When a Zn atom (neighbours O at 1.90, 1.92, 2.02 and 2.41 Å; nearest metal In at 3.01 Å; 2.5 Å from the defect) at an O vacancy (charge +2; the missing O was bonded to 2 In and 1 Zn; nearest metals In at 2.2 Å, Zn at 2.5 Å, Ga at 2.9 Å, In at 3.4 Å and Zn at 3.5 Å) in amorphous phase of InGaZnO<sub>4</sub> (3 K/ps quench) is calculated with DFT-r2SCAN (remark: not checked against measurements; a learned potential made the glass; without the cell's charged background, about 0.2 eV higher per unit of positive charge; with the core hole its sign may differ), the Zn 1s binding energy shift without final-state effects, relative to the Zn average in the defect-free film is 0.87 eV and the initial-state Zn 1s core-level shift (CLS) from the same atom's binding energy in the pristine structure is 0.96 eV.
When gaseous CF3OCF3 (name: bis(trifluoromethyl) ether) is calculated with r2SCAN-D4//ωB97X-D3(BJ) (remark: not checked against measurements), the AEA (anion consists of loosely bound fragments) is 0.47 eV and the VDE (anion optimizes to a loose complex of fragments) is 4.58 eV.
We ran LAK on LiC<sub>6</sub> (P6/mmm) (r2SCAN structure) and found that its v<sub>F</sub> (Fermi-surface average) is 9.04 ×10⁵ m/s.
We ran r2SCAN + Landauer transport on an Ru(0001)/a-TaN/Ru(0001) sandwich with a roughly 10 Å melt-quenched TaN layer between hcp Ru electrodes (mean of 3 small samples, listed from the bottom up, close-packed rows parallel) (remark: this method missed its lab check on sharp joins of pure metals; a learned potential made the glass) and found that its resistance-area product is 4.87 fΩ m².
When tetragonal (P42/nmc) ZrO2 with La on 6.25% of the cation sites and Nb on 6.25% of the cation sites (stress-free, one quasi-random Zr28La2Nb2O64 cell) is calculated with r2SCAN+rVV10, the mean Bader charge on La atoms is 2.16 e, the mean Bader charge on Zr atoms is 2.70 e, the mean Bader charge on Nb atoms is 2.83 e and the mean Bader charge on O atoms is -1.34 e.
When the electron-induced loss of a singly charged chlorine cation from gas-phase SiHClI leaving neutral SiHI and 2 free electrons is calculated with PBE0-D3(BJ)//ωB97X-D3(BJ) (remark: not checked against measurements), the 0 K thermochemical limit for the reaction is 16.45 eV.
When the gas-phase dissociative ionization e⁻ + PtI4 → PtI3 + I⁺ + 2 e⁻ is calculated with r2SCAN-D4//ωB97X-D3(BJ) (remark: not checked against measurements; includes a large, rough spin-orbit shift), the 0 K thermochemical limit for the reaction is 11.75 eV.
We ran ωB97M-V//ωB97X-D3(BJ) on the gas-phase dissociative electron attachment e⁻ + CuCp(OH2) → Cu(OH2)⁻ (as loosely held pieces) + Cp (remark: not checked against measurements) and found that its 0 K thermochemical limit for the reaction is 1.70 eV.
When gaseous Sn(OH)(Me-amd) (name: (N,N'-dimethylacetamidinato)(hydroxo)tin) is calculated with binary-encounter-Bethe (BEB) theory on Hartree-Fock orbitals with an ωB97M-V threshold (remark: not checked against measurements), the total electron ionization cross section at 8 eV is 0.0206 Å², the total electron ionization cross section at 10 eV is 0.738 Å², the total electron ionization cross section at 12 eV is 1.59 Å², the total electron ionization cross section at 15 eV is 3.29 Å², the total electron ionization cross section at 20 eV is 7.13 Å² and the total electron ionization cross section at 30 eV is 13.1 Å².
When the electron-induced cleavage of a free ScCl<sub>3</sub>(OH<sub>2</sub>) molecule into neutral ScCl<sub>3</sub>, the H<sub>2</sub>O⁺ fragment ion and 2 outgoing electrons is calculated with B2GP-PLYP-D3(BJ)//ωB97X-D3(BJ) (remark: not checked against measurements), the 0 K thermochemical limit for the reaction is 13.75 eV.
When a surface O atom (bonded to 3 Hf, and to Mo of the adsorbate; 0.6 Å below the adsorbate-free surface's top heavy atom) beside the adsorbed product of the step MoF6 → MoF5* + F* on bare monoclinic HfO2(-111) (coverage 0.76 per nm²) is calculated with r2SCAN+rVV10 (remark: the product may have lower forms), the minimum O–Hf bond length is 2.22 Å, the longest O-Hf bond distance is 2.30 Å and the interatomic distance of the O-Mo bond (substrate to adsorbate) is 2.27 Å.
When (tert-butyl)(dimethylamino)dimethylsilane adsorbed on amorphous SiO<sub>2</sub> with 4.1×10¹⁴ OH/cm² (1.45 nm² cell) is calculated with transition-state theory on HSE06-D3(BJ)//r2SCAN+rVV10 (remark: not checked against measurements; one patch of a glass that a learned potential made; the slab has a lower form), the Arrhenius E<sub>des</sub> for intact molecular desorption at 250 °C is 1.05 eV, the common logarithm of k<sub>des</sub> in s⁻¹ for the molecularly adsorbed species leaving intact at 150 °C is 6.9, the common logarithm of k<sub>des</sub> in s⁻¹ for the molecularly adsorbed species leaving intact at 250 °C is 9.3, the common logarithm of k<sub>des</sub> in s⁻¹ for the molecularly adsorbed species leaving intact at 350 °C is 10.9 and the common logarithm of k<sub>des</sub> in s⁻¹ for the molecularly adsorbed species leaving intact at 450 °C is 12.1.
When an ordered monolayer of the silanetriol C11H26O4Si (O-H* + R-Si(OH)3 → O-Si(OH)2R* + H2O, R = 11-hydroxyundecyl) on α-Al<sub>2</sub>O<sub>3</sub>(0001) hydroxylated to 15.3 bridge-bonded OH per nm² (5.11 molecules per nm², 1 per cell) is calculated with optB88-vdW on rev-vdW-DF2 geometries (remark: not checked against measurements; the silanes aren't cross-linked), the grafting energy per molecule from the vapour onto the ungrafted surface (favourable when negative) is -1.33 eV.
When a surface Cu atom (bonded to H and 9 Cu, and to Si of the adsorbate; 0.1 Å above the adsorbate-free surface's top heavy atom; one of 2 alike) beside intact adsorbed SiH3Cl on bare Cu(111) (coverage 1.14 per nm²) is calculated with r2SCAN+rVV10 (remark: at best metastable, as a reacted form is lower), the Cu-H bond distance is 1.61 Å, the shortest Cu–Cu bond length is 2.49 Å, the longest Cu–Cu bond length is 2.60 Å and the interatomic distance of the Cu-Si bond (substrate to adsorbate) is 2.30 Å.
We ran ωB97M-V//PBE0-D3(BJ) on the gas-phase reaction B(OMe)3 + H2O → B(OH)(OMe)2 + MeOH (remark: not checked against measurements; the barrier from the reactants' complex may be much higher) and found that its enthalpy of activation, ΔH‡, at T = 298 K for a single step, with separated reactants as the zero of enthalpy is 91.2 kJ/mol, its one-step free-energy barrier at T = 298 K and p = 1 bar, measured from the isolated reactants is 134 kJ/mol, its one-step free-energy barrier at T = 500 K and p = 1 bar, measured from the isolated reactants is 164 kJ/mol and its one-step free-energy barrier at T = 700 K and p = 1 bar, measured from the isolated reactants is 193 kJ/mol.
We ran rev-vdW-DF2//r2SCAN+rVV10 on the removal of one surface atom as AlBr3(g) on Br adsorbed on clean RuAl(110), coverage 16.0 nm⁻² (1.00 nm² cell) (remark: not checked against measurements; a rebuilt layer, which a real surface needn't reach; an upper bound; r2SCAN+rVV10's magnetism here may be an artefact) and found that its ΔE<sub>rem</sub> (minimum over sites found, any ligands supplied by the surface) is 0.82 eV.